compound  symmetry  case  method  remark  result
HZO  Pc, monoclinic  hafnium-site silver (AgHf), polar orthorhombic phase, Hf and Zr in alternate (001) planes, charge -2, spin 1/2, about C1 symmetry, nucleus: Ag with 5 O at 2.10 to 2.43 Å, part of the defect and with the most spin  DFT-HSE06  transition-metal guests' couplings missed their lab check; the orbital term is left out, and may be large  isotropic hyperfine coupling constant of ¹⁰⁷Ag 116 MHz; ¹⁰⁷Ag dipolar hyperfine coupling T (A∥ = a_iso + 2T) 35.8 MHz
amorphous In-Ga-Zn-O (In:Ga:Zn = 1:2:1)  -  H atom (of a hydroxyl; nearest O at 0.972 and 2.10 Å; its O has Ga at 1.96 Å (which has 5 O), Ga at 2.22 Å (5 O), In at 2.29 Å (4 O)) at interstitial H (charge -1; as a hydroxyl; nearest metals Ga at 2.5 Å, Ga at 2.5 Å, Ga at 2.8 Å, In at 2.8 Å and In at 3.0 Å)  LAK on r2SCAN geometries  such values missed their lab check, which had only other elements; a learned potential made the glass; it may ionize in a larger cell; metals trap two of the electrons, and in HSE06 such forms are almost never as stable as charge +1; includes a lasting rearrangement of the glass  C_Q (e²qQ/h) of ²H 0.277 MHz; asymmetry ηQ of the quadrupole coupling tensor 0.01
clean Rh(111)  -  C atom (in CO; bonded to O, and to Rh of the surface) of reacted Cr(CO)6 (split into C4CrO4 (on Rh) and 2 × CO (on Rh)), surface coverage 1.01 nm⁻²  r2SCAN+rVV10  other products may be lower  bond distance R(C–O) 1.15 Å; r(C_ads–Rh_surf) 1.83 Å; vertical position with respect to the top non-H surface atom prior to adsorption 2.0 Å
single Sb atom adsorbed on clean GaAs(110)  -  -  r2SCAN+rVV10  not checked against measurements  energy of adsorption from the free atom (negative for stable adsorption) -1.905 eV
single Mg atom adsorbed on clean InAs(110)  -  -  rev-vdW-DF2  the same calculation in r2SCAN+rVV10 missed its lab check on metal adatoms; the adatom is metastable, as it's lower once it enters or rearranges the surface  energy of adsorption from the free atom (negative for stable adsorption) -1.349 eV
amorphous gallium-zinc oxide (2:1 Ga:Zn)  -  Zn atom (bonded to 4 O; 3.58 Å from the defect) at interstitial H (charge -1; as H on metal; nearest metals Ga at 1.7 Å, Ga at 1.8 Å, Zn at 2.7 Å, Zn at 3.0 Å and Ga at 3.1 Å)  DFT-r2SCAN  not checked against measurements; a learned potential made the glass; usually not the lowest form at this charge; without the cell's charged background, about 0.2 eV higher per unit of positive charge; with the core hole its sign may differ  Zn 1s BE shift (initial state only) vs. mean Zn BE of the defect-free film -0.27 eV; initial-state zinc 1s core-electron binding energy minus that of the same atom without the defect -0.18 eV
parallel GaS homobilayer undergoing a sliding-induced stacking transition from AbbA BccB to AbbA CaaC  -  8 GPa pressure applied perpendicular to the layers, first letter is the lowest site, anion sites in capitals  rev-vdW-DF2  not checked against measurements  a (fixed at the monolayer value) 3.600 Å; change in the electrostatic potential offset (upper vacuum plateau minus lower) 88.4 mV; switchable vertical polarization in 2D (half the absolute difference in areal dipole density between the two states) 0.391 pC/m; maximum interlayer shear stress 1576 MPa; monolayer 2D elastic constant C11 85.2 N/m; monolayer 2D elastic constant C12 19.5 N/m
Si₂H₆ on the Ir(111) surface at a hexafluoroacetylacetonate precoverage of 1.9 nm⁻²  -  1.61 nm² cell, hfac: hexafluoroacetylacetonate  optB88-vdW//rev-vdW-DF2  the same calculation in rev-vdW-DF2 missed its lab check on clean surfaces; an adsorbed state may be short-lived; only a state on top of the layer, and a chemisorbed one may have been missed; it may split as it lands  adsorption energy E_ads (negative = bound) -0.49 eV
gas–solid reaction ScI₃(g) + 5/2 SiH₂Cl₂(g) → ScSi(s) + 3/2 SiI₂(g) + 5 HCl(g), written per ScI₃ molecule  -  -  CCSD(T) with measured sublimation enthalpies and rev-vdW-DF2's formation energy of the solid  -  ΔH_rxn(298 K) 6.16 eV
bare Si(100) p(2×2) surface with tilted dimers  -  Cl atom (bonded to Mo) of intact adsorbed MoO2Cl2, surface coverage 0.85 nm⁻²  HSE06 ΔSCF on r2SCAN+rVV10 geometries  its lab check passed, but had no case like this; at best metastable, as a reacted form is lower; less sure, as electrons probably drifted into a level that the hole pulls down  EB(Cl 2p3/2) (adsorbate-free surface E_vac = 0, calibrated to one experimental line) 203.86 eV
hexagonal tantalum diboride  P6/mmm, hexagonal  single additional Sn atom, in a B site, the original B pushed off it  DFT-r2SCAN  -  Sn site moment, m(Sn) 0 μB; trace of the relaxation volume tensor 32.8 Å^3; shortest Sn-B interatomic distance 2.11 Å; shortest Sn-Ta interatomic distance 2.66 Å
amorphous indium-gallium oxide (2:1 In:Ga)  -  O atom (of a hydroxyl; neighbours Ga at 1.98 Å (which has 5 O), Ga at 2.10 Å (5 O), In at 2.14 Å (6 O); H at 1.005 Å; 1.01 Å from the defect) at interstitial H (charge +1; as a hydroxyl; nearest metals Ga at 2.5 Å, Ga at 2.6 Å, In at 2.7 Å, In at 2.8 Å and In at 2.9 Å), broadening of 1 eV, energy axis shifted so the ZnO peak matches experiment  r2SCAN with half a core hole  such values missed their lab check; a learned potential made the glass  rising-edge energy at 0.25 Mb in the O K-edge absorption spectrum 533.93 eV; O K-edge absorption centroid position in the 528–548 eV window 540.63 eV; location of the 1st of 3 maxima in the O K-edge absorption cross-section 535.8 eV; energy of the 2nd of 3 maxima in the oxygen K-edge X-ray absorption spectrum 539.5 eV; O K-edge absorption peak energy (3rd of 3 peaks) 541.7 eV
Sn-doped BaTiO₃ perovskite (4 Sn replacing Ti per 8 f.u.)  -  unstressed Cc phase, one quasi-random configuration, a ≤ b ≤ c in the pseudocubic frame  DFT (LDA)  the same calculation in r2SCAN+rVV10 missed its lab check; the cell is polar, so this may be a frozen ferroelectric's response  relative weight of the soft mode in the phonon part of the permittivity (E ∥ b) 0.14; soft-mode share of the c-axis lattice permittivity 0.14
free-standing (100)-cut slab of CaF₂-type CeO₂ (Fm-3m) containing 6 cation planes  -  double-sided HF adsorption, 3 per side per 29 Å² cell  one-shot HSE06 on r2SCAN+rVV10 orbitals and geometries  not checked against measurements  surface energy σ (mean of both faces, relative to the crystal and free HF at 0 K) -1.10 J m-2; energy relative to bulk cubic fluorite (Fm-3m) and free HF at 0 K -336.0 meV per cation; average adsorption energy E_ads per HF molecule, referenced to the clean slab (negative if favourable) -1.597 eV
one ruthenium atom incorporated substitutionally on the silicon sublattice of TiSi₂ (C54 phase) 0.5 Å below the Si/Ti-terminated (131) surface  -  a < b < c setting, Ru relaxes off-site  r2SCAN+rVV10 on rescaled rev-vdW-DF2 geometries  the same calculation in rev-vdW-DF2 missed its lab check on pure metals; a host atom moved far off its site  E_f(Ru_Si) with respect to solid Ru and Si 0.26 eV; segregation energy E_seg with respect to the same type of site at a depth of 4.6 Å (negative if this site is favoured) -1.18 eV
gas-phase ligand exchange Cu(hfac)(cod) + AlH3 → CuH(cod) + AlH2(hfac)  -  cod: 1,5-cyclooctadiene, hfac: hexafluoroacetylacetonate  transition-state theory with Eckart tunneling on ωB97M-V//ωB97X-D3(BJ)  not checked against measurements; in ωB97M-V at 300 °C it's limited by collisions, so only an upper bound; overstated, as the saddle lies below the reactants  log10 P_rxn (per collision, T = 100 °C, high-pressure limit) 0.0; log10 P_rxn (per collision, T = 200 °C, high-pressure limit) 0.0; log10 P_rxn (per collision, T = 300 °C, high-pressure limit) 0.0; log10 P_rxn (per collision, T = 400 °C, high-pressure limit) 0.0
cation–anion codoped Pca2₁ ZrO₂ (Sc on 6.25% of cation sites, Cl on 3.12% of anion sites)  -  stress-free cell, one SQS of composition Zr₃₀Sc₂O₆₂Cl₂, uniform +P to -P reversal, polar ↔ spacer layers  HSE06 on r2SCAN+rVV10 geometries  not checked against measurements  switching barrier Eb 47.0 meV per formula unit
fluorinated ZnO(101̄0) in the wurtzite structure, 11.9×10¹⁴ F/cm²  -  ligand transfer F* + SiFCl3 → Cl* + SiF2Cl2, which hands Cl to a top Zn atom (originally bonded to 4 F and 1 O), 1.34 nm² slab cell  transition-state theory on ωB97M-V//r2SCAN+rVV10  r2SCAN+rVV10 missed its lab check on barriers; the surface is metastable, as it has a lower form  log10 of the rate in s⁻¹ at which a free site reacts over the barrier with the gas at 1 Torr, 150 °C 0.9; log10 of the rate in s⁻¹ at which a free site reacts over the barrier with the gas at 1 Torr, 250 °C 0.9; log10 of the rate in s⁻¹ at which a free site reacts over the barrier with the gas at 1 Torr, 350 °C 0.9; log10 of the rate constant (s⁻¹) from the adsorbed state at 150 °C 6.8; log10 of the rate constant (s⁻¹) from the adsorbed state at 250 °C 7.8; log10 of the rate constant (s⁻¹) from the adsorbed state at 350 °C 8.5
amorphous gallium-zinc oxide (1:1 Ga:Zn)  -  Zn atom (bonded to 4 O; 3.83 Å from the defect) at interstitial H (charge -1; as a hydroxyl; nearest metals Ga at 2.4 Å, Ga at 2.6 Å, Zn at 2.7 Å, Ga at 2.8 Å and Ga at 2.8 Å)  DFT-r2SCAN  not checked against measurements; a learned potential made the glass; metals trap two of the electrons; without the cell's charged background, about 0.2 eV higher per unit of positive charge; with the core hole its sign may differ  Zn 1s BE shift (initial state only) vs. mean Zn BE of the defect-free film 0.02 eV; initial-state zinc 1s core-electron binding energy minus that of the same atom without the defect -0.02 eV
tetragonal lead titanate  P4mm, tetragonal  lead-site lithium (LiPb), μi = μi(pure element) for every species  rev-vdW-DF2 with HSE06 band edges  not checked against measurements  E_form (EF at midgap) -1.27 eV; stable charge state q at midgap EF -1 e
SiO₂(101) (α-cristobalite, 4.9 single silanols/nm²)  -  band of the bend of OH bonded to Si (the higher in wavenumber of 2 such; one mode per cell) at the reacting site after the step Hf-O-H* + InMe3 → Hf-O-InMe2* + CH4 (earlier: HfCl4 binds at O-H and loses Cl as HCl, then H2O replaces the grafted group's Cl with OH, releasing HCl (three times)), 1.6 nm² per periodic cell  r2SCAN+rVV10  the product may have lower forms  portion of the band attributable to the stated motion 68 %
the transition state for diffusion of N into the ferromagnetic Ni(111) surface  -  the most weakly bound atom of an adsorbed layer of 4.2 N atoms/nm² (2 per cell), with the others left on the surface, between its most stable site up to 2.15 Å deep and that 2.15 to 4.3 Å deep  rev-vdW-DF2  -  lower transverse-mode frequency of nitrogen in the rigid-lattice approximation 776 cm⁻¹; N vibrational frequency (higher of two transverse modes, frozen lattice) 793 cm⁻¹
transition state in the aqueous oxidation of the Ge-H bond of GeH3-H by H2O2 with F⁻  -  3 further explicit waters, etchant at 1 mol/L, its parts already together, one-step oxidation; at this point: Ge-O forms, H-O forms, Ge-H breaks, O-O breaks and H transfer  ωB97M-V/SMD//B3LYP-D4  probably too high, as this functional overestimates saddles with a long O-O bond  WBI of the Ge–H bond to the leaving group 0.75; intrinsic atomic orbital (IAO) charge on the Ge center 0.43 e; IAO partial charge of the leaving hydrogen atom -0.01 e; Ge-O WBO (bond being formed) 0.14
InGaZnO₄ in the amorphous state  -  Zn atom (bonded to 3 O; to 4 O without the defect; 1.82 Å from the defect) at an O vacancy holding one H (charge -1; as H on metal; the missing O was bonded to 1 Ga and 3 Zn; nearest metals Zn at 1.6 Å, Zn at 1.8 Å, Ga at 1.9 Å, Zn at 2.0 Å and In at 3.4 Å)  LAK on r2SCAN geometries  such values missed their lab check; a learned potential made the glass; metals trap two of the electrons, and in HSE06 such forms are almost never as stable as charge +1  ⁶⁷Zn C_Q -16.6 MHz